Simulation summary

- Hf5Ge3 [P63/mcm], Sb substituting for Ge, sublattice concentration 1/12: r²SCAN lattice constant a 7.991 Å, lattice constant c 5.548 Å, mean distance from the doped site to its 11 nearest neighbours 2.980 Å, change in volume per atom 1.234 %
- (010)-oriented Ti2Zr3N5 surface [Immm], film thickness 8.9 Å: r2SCAN+D3(BJ)+SOC work function 2.17 eV
- (001)-oriented orthorhombic calcium zirconium trioxide surface, film thickness 8.3 Å: HSE03 calculated band gap 5.04 eV
- fcc elemental rhodium, substitutional Zr, sublattice concentration 1/27: r²SCAN density of states within about 0.4 eV of the Fermi level 1.274 states/eV per atom
- LiRbCl2 [Cmcm], neutral Cl-on-Li antisite defect, 48-atom supercell: evGW@r2SCAN (remark: doubtful) calculated widest gap near the Fermi level 6.241 eV
- Al8Pt2Rh3Co [Cm]: r²SCAN volume 14.5 Å³/atom
- SnGeTe3 [Ima2]: LDA elastic Debye temperature 177.1 K
- GaIn7P6As2 [Pm], neutral In vacancy (site 7 of 7), supercell size: 32 atoms, reference: pure elements: AM05 (remark: doubtful: it includes the strain energy of another functional's geometry) defect formation energy 3.59 eV
- MgPd2Ga [P4/mmm], Cd substituting for Ga, 1 in 8: HISS density of states within about 0.4 eV of the Fermi level 0.285 states/eV per atom
- InSc3S [R-3m]: r²SCAN density of states within about 0.4 eV of the Fermi level 0.585 states/eV per atom
- Au2Nb3 [I4/mmm], Si substituting for Nb (next to 5 Au and 9 Nb), 3.7% Si substitution: BEEF-vdW density of states within about 0.4 eV of the Fermi level 0.663 states/eV per atom
- AlLa2Si [P21/m]: GGA-PBEsol density of states within about 0.2 eV of the Fermi level 0.906 states/eV per atom